DFT results

## monoclinic Cu2Ga2S3Se (C2, no. 5), Ga vacancy, Δμ at the growth limit of lowest defect ΔH_f
r²SCAN with HSE06 band edges results
remark: further charges may be stable
formation energy with Fermi level in mid gap: 1.75 eV

## orthorhombic F3FeK2O4S (Pbcn, no. 60), (100)-oriented surface, K-terminated, with F beneath
r²SCAN+U results
moment within spheres of topmost atoms (Fe): 3.98 μB

## AgTi2(PO4)3 (R-3c), (11-20) surface, ending in 4 O over P and 2 P, from the bulk band edges
r2SCAN results
electron affinity: 6.62 eV

## chalcopyrite AgInSe2 (I-42d), Sr on Ag's site
HSE06 results
remark: further charges may be stable
transition level above valence band (+1/0): 0.92 eV
transition level below conduction band (+1/0): 0.01 eV